- Cu (Fm-3m), (111) cleavage through a layer of substitutional Ta on Cu sites, 4.52 Ta atoms/nm² (1 per 4 primitive surface cells), charge-neutral supercell, cleaved between atomic layers 2.06 Å apart: r2SCAN+rVV10 on r2SCAN geometries (remark: the same calculation in r2SCAN missed its lab check) change in the relaxed work of separation per Ta atom (its segregation energy from the crystal to the new surface, negative if it embrittles) 0.08 eV, relative change in the relaxed work of separation (from the pure crystal's) 1.6 %